Simulation summary

| compound | space group | case | theory | remark | result |
|---|---|---|---|---|---|
| Σ3 (112)[1-10] symmetric tilt grain boundary in L1₂ Al3Sc with Mn at the Al site | - | 1.22 at/nm² of solute | r²SCAN + Landauer transport | this method missed its lab check on pure metals' clean boundaries; what a magnetic solute adds depends strongly on the functional; may not be converged | specific resistance, ↑ spin channel only 3.79 fΩ m²; RA_↓ 3.82 fΩ m² |
| bixbyite-phase In2O3(111) after hydroxylation, with 3.4 OH/nm² in bridging positions | - | C atom (in C6H18HfN3; bonded to 3 H and N; one of 6 alike) of the adsorbed product of the step O-H* + Hf(NMe2)4 → O-Hf(NMe2)3* + HNMe2, surface concentration Γ = 0.56 nm⁻² | r²SCAN ΔSCF on r²SCAN+rVV10 geometries | not checked against measurements; the product may have lower forms | C 1s core-level shift (CLS) vs. C bonded to 3 H and N in gas-phase TDMAH, averaged over 8 such atoms -1.35 eV; initial-state component of the C 1s core-level shift (CLS) with respect to C bonded to 3 H and N in the free Hf(NMe2)4 molecule, averaged over the 8 such atoms -0.45 eV; screening (final-state) component of the C 1s XPS shift relative to the 8-atom average for C bonded to 3 H and N in free Hf[N(CH3)2]4 molecules -0.90 eV |
| hexagonal NbSi2 | P6_222 | Zr diffusion via vacancies, on the Nb sublattice, in a pair with one Nb vacancy | DFT (r2SCAN) | this method missed its lab check; an upper bound | Q at fixed vacancy concentration 4.74 eV |
| AlN(10-10), with one NH2 on each top Al and one H on each top N | - | band of the Al-N stretch of NH bonded to Al and Hf (one mode per cell) at the reacting site after the step N-H* + Hf(NMe2)4 → N-Hf(NMe2)3* + HNMe2, 0.9 nm² cell | rev-vdW-DF2 | the product may have lower forms | avg. bond length (stretching bonds) 1.824 Å |
| amorphous InGaZnO4 | - | Ga atom (neighbours O at 1.87, 1.88 and 1.90 Å; H at 1.73 Å; nearest metal Ga at 2.91 Å; 1.66 Å from the defect) at an O vacancy holding one H (charge 0; as H on metal; the missing O was bonded to 2 Ga and 1 Zn; nearest metals Ga at 1.7 Å, Ga at 1.8 Å, Zn at 2.0 Å, Zn at 3.8 Å and In at 3.8 Å) | DFT (r2SCAN) | a learned potential made the glass; it may ionize in a larger cell; this form is never the stable one in HSE06 | local s spin magnetization inside the PAW sphere 0.006 electrons; p contribution to the atom's net spin in its projector augmented-wave (PAW) sphere 0.022 electrons; d spin density integrated over the atom's PAW sphere 0.018 electrons |
| intermediate of the gas-phase ligand exchange Ti(CH3)2Cp2 + AlCl3 → Ti(CH3)2CpCl + AlCpCl2 | - | spin multiplicity 1, containing both the breaking and the forming bonds | ωB97X-D3(BJ) | - | aluminum–carbon distance for the bond that the reaction forms 2.05 Å; Mayer bond order of the new Al–C bond made by the reaction 0.98 |
| wurtzite BeO | - | P substitutional on Be (P_Be), chemical potentials referenced to the elemental phases | hybrid DFT (HSE06) | an unsure finite-size correction; not checked against measurements | defect formation energy at the valence band maximum (q = -5) 47.01 eV |
| cubic Si | Fd-3m | perfect 60° dislocation with an interstitial Na at its core,, Burgers vector 1/2⟨110⟩, line along ⟨110⟩, glide plane (111), core structure: glide set, with a 5/7 ring and its core atoms paired along the line, one defect per 15.4 Å of line | DFT (r2SCAN) | this method missed its lab check; the clean dislocation would itself be charged | dislocation binding energy of the defect with charge +1, positive if attractive 1.96 eV |
| the reaction TiCpCl3(g) + 7/2 SiH3CH3(g) → TiSi2(s) + 3/2 SiCl2(g) + 17/4 C2H2(g) + 35/4 H2(g) | - | - | optB88-vdW//rev-vdW-DF2 | this method missed its lab check, putting depositions too far uphill | electronic energy of reaction 15.01 eV; Gibbs free energy change at 200 °C for gaseous reactants and products each at 1 bar 7.60 eV; Gibbs free energy change at 300 °C for gaseous reactants and products each at 1 bar 6.31 eV; Gibbs free energy change at 400 °C for gaseous reactants and products each at 1 bar 5.01 eV |
| reaction TiCpCl3* → TiCl3* + (Cp)* on Al-terminated Al3Ti(110) precovered with 7.1 CH3 per nm² | - | slab cell with a surface area of 1.4 nm² | RPBE//rev-vdW-DF2 | an adsorbed state may be short-lived; the layer has a lower arrangement that the search missed; the program warned about an electronic state; the layer rearranges into a lower form than its reference; the search may have missed a lower arrangement of the layer; the layer is metastable; only an estimate, as no saddle converged; the reactant is unbound in this method, so this means little | Ea from the adsorbed reactant 5.16 eV |
| hexagonal TiB2 | P6/mmm | AlB2-type crystal, [2-1-10] shear loading on (0001), cell otherwise free to relax | DFT (r2SCAN) | - | E_strain at shear strain γ = 1.4% 1.4 meV atom⁻¹; E_strain at shear strain γ = 3.5% 8.6 meV atom⁻¹; E_strain at shear strain γ = 7% 34.0 meV atom⁻¹; E_strain at shear strain γ = 10.5% 75.0 meV atom⁻¹; E_strain at shear strain γ = 14% 129.6 meV atom⁻¹; E_strain at shear strain γ = 17.5% 195.6 meV atom⁻¹ |
| initially bare Cu(110), then modified (added S: 8.4 per nm²) | - | recoil ejection of S from the surface, kick along the outward normal to the S atom, which has 4 S-Cu bonds to the surface and is outermost, 0.72 nm² cell at 0 K | r²SCAN+rVV10 on r²SCAN geometries | the same calculation in r2SCAN missed its lab check on differences between elements' cohesive energies | energy required to fully detach neutral S without re-optimisation of any atomic positions 5.06 eV |